compound, space group, case, theory, result
SnPbSeTe, "R3m, no. 160", "In dopant on a Sn site (In(Sn)), 1 in 7", rVV10, lattice parameter a 4.488 Å; length of lattice vector c 22.07 Å; mean dopant–neighbour distance over the 6 closest atoms 3.185 Å; ΔV/V (per-atom volumes) -1.805 %
Ti₂CN, "P3̄m1, no. 164", "Hf dopant on a Ti site (Hf(Ti)), 12.5% Hf", GGA-PBE, lattice parameter a 3.020 Å; length of lattice vector c 5.196 Å; mean dopant–neighbour distance over the 6 closest atoms 2.220 Å; ΔV/V (per-atom volumes) 3.140 %
InGa₂AlO₆, "R3, no. 146", "Zn dopant on an In site (Zn(In)), 1 in 4", GGA-PBEsol, lattice parameter a 5.047 Å; length of lattice vector c 13.55 Å; mean dopant–neighbour distance over the 6 closest atoms 2.126 Å; ΔV/V (per-atom volumes) -1.078 %
Ag3In, P-6m2, -, GGA-PBE, lattice parameter a 3.081 Å; length of lattice vector c 9.498 Å; density 9.322 g/cm³; average nearest-neighbor distance ⟨d_NN⟩ 2.938 Å; smallest interatomic separation 2.908 Å
TiSiO₄, "P2, no. 3", -, GGA-PBEsol, lattice parameter a 5.813 Å; unit-cell parameter b 5.326 Å; length of lattice vector c 9.230 Å; density 2.440 g/cm³; average nearest-neighbor distance ⟨d_NN⟩ 1.676 Å; β (conventional cell) 90.09 degrees
WSi₂, -, "(001) film, about 8 Å thick", GGA-PBE, lattice parameter a 3.231 Å; average nearest-neighbor distance ⟨d_NN⟩ 2.563 Å; out-of-plane distance between the outermost atoms 6.401 Å
cubic perovskite CsCdF₃, "Pm3̄m, no. 221", "Cu dopant on a Cd site (Cu(Cd)), 1 in 8", GGA-PBEsol, lattice parameter a 4.426 Å; mean dopant–neighbour distance over the 6 closest atoms 2.096 Å; ΔV/V (per-atom volumes) -2.435 %
Hf₂ZrS₃Se₃, "P3m1, no. 156", "Br dopant on a S site (Br(S)) (site 3 of 3), 1 in 12", rev-vdW-DF2, lattice parameter a 3.688 Å; length of lattice vector c 18.12 Å; mean dopant–neighbour distance over the 3 closest atoms 2.795 Å; ΔV/V (per-atom volumes) 0.696 %
CaInSb, R3m, -, GGA-PBEsol, lattice parameter a 4.414 Å; length of lattice vector c 16.25 Å; density 5.025 g/cm³; average nearest-neighbor distance ⟨d_NN⟩ 3.021 Å; average distance between Sb and its 7 nearest neighbours 3.125 Å
SnSi₂Ge₃, "P1, no. 1", -, GGA-PBEsol, lattice parameter a 4.057 Å; unit-cell parameter b 7.033 Å; length of lattice vector c 10.73 Å
CdHgSSe, R3m, -, DFT-LDA, lattice parameter a 4.192 Å; length of lattice vector c 20.56 Å
In₂AsSb, "P4̄m2, no. 115", -, GGA-PBEsol, lattice parameter a 4.453 Å; length of lattice vector c 6.316 Å; density 5.654 g/cm³; average nearest-neighbor distance ⟨d_NN⟩ 2.700 Å; average distance between In and its 4 nearest neighbours 2.731 Å